Simulation summary

Calculations on NaBe2Ge2 (P4/nmm) with SCAN (remark: doubtful: it includes the strain energy of another functional's geometry) yield a ΔH_f of 0.02 eV/atom.

Calculations on PtNiGeSi (No. 4) with PET-OMat-S (machine-learned potential) yield a ΔH_f of -0.32 eV/atom.

Calculations on RhRuAl2 (No. 123) with PET-OMat-S (machine-learned potential) yield a ΔH_f of -0.90 eV/atom.

Calculations on AsTaO4 (No. 65) with DFT (PBE) yield a ΔH_f of -1.93 eV/atom.

Calculations on LaAlO3 (No. 140) with MACE-MPA-0+D3(BJ) (machine-learned potential) yield a ΔH_f of -3.58 eV/atom. When La2Al2O6 (R-3c) is measured, the formation enthalpy is -3588 kJ/mol, or -3.7185 eV/atom (298 K).

Calculations on TaWCo6 (No. 187) with rSCAN (remark: doubtful: it includes the strain energy of another functional's geometry) yield a ΔH_f of 0.01 eV/atom.

With SCAN, we obtain for L12 Fe3Ni (No. 221) (remark: doubtful: it includes the strain energy of another functional's geometry) a ΔH_f of 0.03 eV/atom.

Calculations on GeSi4C5 (No. 156) with DFT (PBEsol) yield a ΔH_f of -0.13 eV/atom.

With DFT (PBE), we obtain for GeSc2SeTe3 (No. 44) a ΔH_f of -0.88 eV/atom.

With r2SCAN meta-GGA, we obtain for Y2Se2HI (No. 25) (remark: doubtful: it includes the strain energy of another functional's geometry) a ΔH_f of -1.72 eV/atom.

Calculations on B2AlSb3 (No. 156) with DFT (PBEsol) yield a ΔH_f of 0.36 eV/atom.

Calculations on InGaSnO5 (No. 10) with DFT (PBEsol) (remark: doubtful: it includes the strain energy of another functional's geometry) yield a ΔH_f of -1.74 eV/atom.

Calculations on PdCoSe2 (R-3m) with PET-OMat-S (machine-learned potential) yield a ΔH_f of -0.17 eV/atom.

With DFT-LDA, we obtain for In2Ga2PAs3 (Pm) a ΔH_f of -0.26 eV/atom.

With DFT (PBE), we obtain for CuAu-type InGaP2 a ΔH_f of -0.30 eV/atom.

With rev-vdW-DF2, we obtain for ScHfNi4 (No. 216) (remark: doubtful: it includes the strain energy of another functional's geometry) a ΔH_f of -0.52 eV/atom.

Calculations on In5PAs4 (No. 119) with TPSS (remark: doubtful: it includes the strain energy of another functional's geometry) yield a ΔH_f of -0.20 eV/atom.

Calculations on Cs2MnF6 (No. 225) with DFT (PBEsol) yield a ΔH_f of -2.74 eV/atom.

With PET-OMat-S (machine-learned potential), we obtain for CdHgZn2Te4 (No. 82) a ΔH_f of -0.39 eV/atom.

With DFT-LDA, we obtain for In2TeS (No. 69) (remark: doubtful: it includes the strain energy of another functional's geometry) a ΔH_f of -0.34 eV/atom.

Calculations on MgZnSe2 (No. 160) with DFT (PBEsol) yield a ΔH_f of -0.92 eV/atom.

With rSCAN, we obtain for YScBN3 (No. 44) (remark: doubtful: it includes the strain energy of another functional's geometry) a ΔH_f of -0.98 eV/atom.

With optB86b-vdW, we obtain for Sn5SSe5Te4 (No. 156) (remark: doubtful: it includes the strain energy of another functional's geometry) a ΔH_f of -0.23 eV/atom.

Calculations on HfSnS4 (No. 115) with DFT (PBE) (remark: doubtful: it includes the strain energy of another functional's geometry) yield a ΔH_f of -0.74 eV/atom.

With SevenNet-0 (machine-learned potential), we obtain for ScYO3 (No. 156) a ΔH_f of -3.48 eV/atom.

With PBE+D3(BJ), we obtain for Zr3Se5Te (No. 156) a ΔH_f of -1.27 eV/atom.

With r2SCAN meta-GGA, we obtain for InGaAsBi (No. 25) (remark: doubtful: it includes the strain energy of another functional's geometry) a ΔH_f of -0.17 eV/atom.

Calculations on ZrNbC2 (No. 166) with DFT (PBEsol) yield a ΔH_f of -0.81 eV/atom.

With PBE+U, we obtain for LiGd4Sn15 (No. 166) a ΔH_f of -0.36 eV/atom.

Calculations on Pb6SeTe5 (P2/m) with DFT (PBE) (remark: doubtful: it includes the strain energy of another functional's geometry) yield a ΔH_f of -0.41 eV/atom.

Calculations on CaPbSn2O6 (No. 25) with MACE-MPA-0 (machine-learned potential) yield a ΔH_f of -1.90 eV/atom.

With PET-MAD-S 1.6 (machine-learned potential), we obtain for SnSi5 (No. 156) a ΔH_f of 0.11 eV/atom.